Simulation summary

HSE06 + one-dimensional multiphonon theory run on wurtzite aluminum nitride, Vac_{N}-Si_{Al} pair, net magnetization 0 μB (q = 0), 1 μB (q = -1) (remark: from an extrapolated curve; other routes probably dominate; such values missed their lab check badly, and real capture can be far faster) finished: direct multiphonon capture cross-section at 300 K (electron capture at charge 0) = 3.6e-17 cm², direct multiphonon capture cross-section at 150 K (electron capture at charge 0) = 5.4e-17 cm², direct multiphonon capture cross-section at 450 K (electron capture at charge 0) = 2.7e-17 cm², direct multiphonon capture coefficient at 300 K (electron capture at charge 0) = 7.6e-10 cm³/s, activation energy of the capture cross-section near 300 K (electron capture at charge 0) = -0.02 eV
DD-r2SCAN + one-dimensional multiphonon theory with HSE06 coupling run on monoclinic ZrO2 (P21/c), Zn on Zr's site, net spin 2 μB at charge +2 and 1 μB at charge +1 (remark: the same atoms are lower as another defect; one charge is never the lowest (negative U); the host also self-traps holes; from an extrapolated curve; such values missed their lab check badly, and real capture can be far faster) finished: direct multiphonon capture cross-section at 300 K (hole capture at charge +1) = 1.2e-16 cm²
r2SCAN + one-dimensional multiphonon theory with HSE06 coupling run on corundum (alumina), Ni_{i} center, net magnetization 2 μB (q = +2), 1 μB (q = +1) (remark: from an extrapolated curve; other routes probably dominate; depends on where the coupling is taken; such values missed their lab check badly, and real capture can be far faster) finished: direct multiphonon capture cross-section at 300 K (electron capture at charge +2) = 6.9e-18 cm²
DD-r2SCAN + one-dimensional multiphonon theory with HSE06 coupling run on monoclinic hafnium oxide, Si_{Hf}-C_{O} pair, on O bonded to 4 Hf at 2.20 Å on average, magnetization 1 μB per cell at charge -1 and 0 μB per cell at charge -2 (remark: one charge is never the lowest (negative U); such values missed their lab check badly, and real capture can be far faster) finished: direct multiphonon capture cross-section at 300 K (electron capture at charge -1) = 3e-22 cm²
HSE06 + one-dimensional multiphonon theory run on InGaZnO4 (P2/m), Sn on In's site next to W on In's site, with its cations ordered, on the In site with 6 O neighbours at a mean 2.19 Å and the In site with 6 O neighbours at a mean 2.19 Å, net spin 1 μB at charge +3 and 2 μB at charge +2, in a metastable form at charge +3 (remark: the pair isn't bound at some charges; such values missed their lab check badly, and real capture can be far faster) finished: direct multiphonon capture cross-section at 300 K (electron capture at charge +3) = 3.4e-14 cm², direct multiphonon capture cross-section at 150 K (electron capture at charge +3) = 7.5e-14 cm², direct multiphonon capture cross-section at 450 K (electron capture at charge +3) = 2e-14 cm², direct multiphonon capture coefficient at 300 K (electron capture at charge +3) = 7.9e-07 cm³/s, activation energy of the capture cross-section near 300 K (electron capture at charge +3) = -0.03 eV
DD-r2SCAN + one-dimensional multiphonon theory with HSE06 coupling run on β-gallium oxide, Os_{Ga} center, on Ga bonded to 6 O at 2.00 Å on average, magnetization 2 μB per cell at charge +1 and 1 μB per cell at charge 0 (remark: other routes probably dominate; such values missed their lab check badly, and real capture can be far faster) finished: direct multiphonon capture cross-section at 300 K (electron capture at charge +1) = 1.9e-19 cm²
HISS + one-dimensional multiphonon theory with HSE06 coupling run on hexagonal germanium dioxide, H_{i} center, net magnetization 1 μB (q = 0), 0 μB (q = -1) (remark: one charge is never the lowest (negative U); one vibration describes it poorly; near or past the s-wave limit, so it only shows fast capture; such values missed their lab check badly, and real capture can be far faster) finished: direct multiphonon capture cross-section at 300 K (electron capture at charge 0) = 1.6e-13 cm²
DD-r2SCAN + one-dimensional multiphonon theory with HSE06 coupling run on HfZrO4 (Pc), La on Zr's site next to a vacancy of O, on the O site with 1 Hf + 2 Zr neighbours at a mean 2.11 Å, net spin 1 μB at charge -2 and 0 μB at charge -3 (remark: one charge is never the lowest (negative U); such values missed their lab check badly, and real capture can be far faster) finished: direct multiphonon capture cross-section at 300 K (electron capture at charge -2) = 1.4e-18 cm²